First-principles data

| crystal | space group | case | theory | remark | ²⁹Si isotropic hf coupling (A_xx + A_yy + A_zz)/3 [MHz] | ²⁹Si anisotropic hyperfine parameter b (with A∥ = a + 2b) [MHz] |
|---|---|---|---|---|---|---|
| elemental silicon | - | defect pair of interstitial oxygen and indium at a substitutional site (O_i–In_Si), charge 0, spin 1/2, about Cs symmetry, nucleus: Si with 1 O at 1.64 Å and 3 Si at 2.33 to 2.35 Å, 3.18 Å from the atom with the most spin | DD-PBE0 on HSE06 geometries | the isotropic part lacks core polarization | -16.0 | -1.85 |
| 4H-SiC | P63mc | P on Si's site next to a vacancy of Si, 4H polytype, charge -1, spin 1, on the hexagonal site of Si and the quasi-cubic site of Si, about Cs symmetry, nucleus: Si with 4 C at 1.83 to 1.90 Å, 1.83 Å from the atom with the most spin, mean of 2 alike | PBEsol on HSE06 geometries | the isotropic part lacks core polarization | 10.9 | 0.11 |